CsK2Sb (Fm-3m)
functional: an optimally tuned hybrid with spin-orbit coupling
calculated VBM–CBM gap: 2.00 eV
measured: band gap = 1.0 eV (cubic, p-type photocathode)

orthorhombic CsCo2As2 (Amm2, #38)
functional: r²SCAN
ρ: 5.85 g/cm^3
decomposition energy (negative if stable): 65 meV atom⁻¹
cohesion energy: 3.48 eV per atom
Fermi-level density of states: 0.36 per eV per atom

tetragonal ordered Mg0.5Zn0.5S (P-4m2, #115)
functional: r²SCAN
V/N: 21.1 Å^3/atom

monoclinic Al2Si2O7 (P2_1/c, #14)
functional: r²SCAN
calculated VBM–CBM gap: 5.97 eV